Ba₂NiAgZn₆ (space group Fm3̄m) | r²SCAN | average Bader volume of Ba 28.2 Å3 | average Bader volume of Ni 16.1 Å3 | average Bader volume of Ag 23.7 Å3 | average Bader volume of Zn 21.9 Å3
Hf₂Ir₅Si₃ (space group Cmc2₁) | r²SCAN | average net Bader charge per Hf atom 1.85 e | average net Bader charge per Ir atom -1.38 e | average net Bader charge per Si atom 1.06 e
Tm₅Sb₃ (space group Pnma) | r²SCAN+rVV10 | density of states at the Fermi level 0.62 per eV per atom
Tc(CO)₃(OH)·H₂O (space group I4̄) | r²SCAN+rVV10 | average Bader volume of Tc 13.0 Å3 | average Bader volume of H 2.0 Å3 | average Bader volume of C 10.4 Å3 | average Bader volume of O 17.4 Å3
Co₄AgGa₅ (space group P4/mmm) | r²SCAN | imaginary dielectric function ε_2 (interband only) at 3 eV 11 | imaginary dielectric function ε_2 (interband only) at 5 eV 12
MnO(SO4) (space group C2/c) | r²SCAN+U | K/μ 1.62 | longitudinal elastic wave velocity (v_l) 6.85 km s⁻¹ | transverse wave speed c_T 3.98 km s⁻¹ | average elastic wave velocity v_m 4.42 km s⁻¹ | Debye temperature θ_D 590 K | κ_L,min 1.7 W/(m·K)
Tl₃OsBr₂Cl₆ (space group C2/m) | r²SCAN+rVV10 shifted to the HSE06 gap | calculated absorption onset relative to the band gap 0.14 eV | threshold energy for direct absorption of 10 per micrometer 0.91 eV | direct-transition absorption coefficient α(589 nm) 6.6 per μm | theoretical maximum power conversion efficiency of a 0.5 μm thick solar cell from direct absorption 20.7 %
Rb₂PaU₂Se₆ (space group C2/m) | r²SCAN+rVV10 shifted to the HSE06 gap | calculated absorption onset relative to the band gap 0.00 eV | threshold energy for direct absorption of 10 per micrometer 1.13 eV | direct-transition absorption coefficient α(589 nm) 7.8 per μm | theoretical maximum power conversion efficiency of a 0.5 μm thick solar cell from direct absorption 31.0 %
Pt4Ga3Al (space group R3) | r²SCAN | reflection dip wavelength λ_dip 620 nm | reflectance R(λ_dip) 47 %
Y₈NiSn₂ (space group C2/m) | r²SCAN | imaginary dielectric function ε_2 (interband only) at 3 eV 11 | imaginary dielectric function ε_2 (interband only) at 5 eV 5.9
Pb₃O(OH)₂I₂ (space group C2/m) | r²SCAN | formation enthalpy -1.08 eV/atom
VMoCoPt (space group Pmmm) | r²SCAN | single-crystal elastic constant C44 168 GPa | single-crystal elastic constant C55 169 GPa | single-crystal elastic constant C66 183 GPa